1. Ni3Rh2 [Immm, orthorhombic], -1.5% biaxial strain in the (100) plane, other dimensions held: HSE06 net magnetization 1.01 Bohr magnetons per atom
2. NbY2KO6 [C2/m, monoclinic]: PBEsol ε_s 14.9
3. stannite CdCu2GeTe4, +0.8% uniaxial strain along [001]: r2SCAN a 6.164 Å, lattice constant c 12.09 Å, crystal density 5.945 g/cm^3, nearest-neighbor distance averaged over all atoms 2.615 Å, shortest Cu–X distance (X in the first shell) 2.573 Å, d_max from Cu to its first coordination shell 2.573 Å [expt.: unstrained CdCu2GeTe4 (tetragonal, I-42m): a = 6.127 Å (X-ray diffraction), density 6.05 g/cm³]
4. Cd3PbS4 [Cm, monoclinic]: PBEsol (remark: without LO-TO splitting) highest optical phonon frequency at Γ 308 cm⁻¹
5. full-Heusler SnNi2Zr, on the lattice of NbNi2Sn: LDA density of electronic states g(E) within roughly 0.2 eV on either side of the Fermi level 0.548 states/eV per atom, average electron speed at the Fermi level 3.799 10⁵ m/s, highest spin magnetic moment among all atomic sites 0.000 Bohr magnetons
6. Pd4Ru2Sc3Zr3 [I4/mmm, tetragonal]: r2SCAN C33 194.1 GPa, C44 51.71 GPa, Poisson's ratio (Hill) 0.348, aggregate compressional wave velocity V_P 5.114 km s⁻¹, v_t (polycrystal) 2.468 km s⁻¹, Debye temperature from elastic wave velocities 316.6 K
7. Pd2Ti [I4/mmm, tetragonal]: LDA (remark: without LO-TO splitting) highest optical phonon frequency at Γ 221 cm⁻¹
8. GeSi7C2 [R3m], -3% biaxial strain in the (0001) plane: HSE06 calculated energy gap 0.00 eV
9. YCuOTe [P4/nmm]: vdW-DF2 volume per atom 20.6 Å³ per atom
10. Pd2Nb5Hf [Immm, orthorhombic], +2% biaxial strain in the (100) plane, other dimensions held: r2SCAN (remark: without LO-TO splitting) highest optical phonon frequency at Γ 206 cm⁻¹
11. CaPtGa6 [P4/mmm]: HSE06 density of electronic states g(E) within roughly 0.2 eV on either side of the Fermi level 0.242 states/eV per atom
12. MoLa6O12 [R-3, rhombohedral]: HSE06 calculated direct band gap 3.748 eV
13. Rh7V [Fm-3m, cubic]: r2SCAN+rVV10 volume per atom 13.5 Å³ per atom
14. Sn3HfS6Se2 [C2/m, monoclinic]: rev-vdW-DF2 enthalpy of formation -0.68 eV per atom
15. In2ScYN4 [P4mm, tetragonal], -3% uniaxial strain along [001]: r2SCAN volume per atom 12.8 Å³ per atom
16. ZnAg2Cu2 [I4/mmm, tetragonal]: r2SCAN volume per atom 14.2 Å³ per atom
17. Cu2Lu2Sr2Se3S3 [Cm, monoclinic], +3% uniaxial strain along [010]: HSE06 calculated direct band gap 2.386 eV
18. Sn3FeRe2 [Cmmm, orthorhombic]: PBEsol volume per atom 19.2 Å³ per atom
19. Al6PdCa [P4/mmm, tetragonal], -0.8% biaxial strain in the (001) plane: r2SCAN lowest zone-center optical phonon frequency (negative if imaginary) 106.7 cm⁻¹
20. Mo3Rh2Pt [P-6m2], on the lattice of Mo3Rh2Ni: PBEsol lowest zone-center optical phonon frequency (negative if imaginary) 76.93 cm⁻¹
21. Ga4ZnP4S [R3m, rhombohedral], +1.5% biaxial strain in the (11-20) plane: r2SCAN a 3.884 Å, lattice constant c 47.89 Å, crystal density 4.029 g/cm^3, nearest-neighbor distance averaged over all atoms 2.352 Å, shortest S–X distance (X in the first shell) 2.337 Å, d_max from S to its first coordination shell 2.420 Å
22. Ag2BaGeCl6 [R3]: r2SCAN volume per atom 27.8 Å³ per atom
23. CsSr2NaCl6 [R3, rhombohedral]: PET-OMAD-S (machine-learned potential) lowest zone-center optical phonon frequency (negative if imaginary) 31.78 cm⁻¹
24. Ti2TaAl5 [Pmm2]: MS-B86bl volume per atom 16.1 Å³ per atom